formula & symmetry & functional & lowest optical phonon at the zone centre (negative if imaginary) [cm⁻¹] \\
\hline
Sc4NiAu2Ga & R-3m, rhombohedral & hybrid DFT (HSE06) & -44.29 \\
Pt2Cu3Ag2 & R3m & PET-OMAD-S (machine-learned potential) & 36.88 \\
LuFeGa5 & P4/mmm, tetragonal & DFT-PBEsol & 92.56 \\
Ru2Cu3PtAl6 & P4/mmm & DFT-PBEsol & 59.19 \\